Simulation summary

Ga DB (N_3 back-bonds) with added H near the SiO2/GaN(1-100) interface, 0.7 Å into the GaN from interface 2 by HSE06 (remark: one site in one model; a lower structure may be missing; a form with H as a separate proton is probably lower; not checked against measurements) => H binding energy, E_F at the valence band top of GaN, reference interstitial H 5.7 Å into GaN, positive when bound -2.54 eV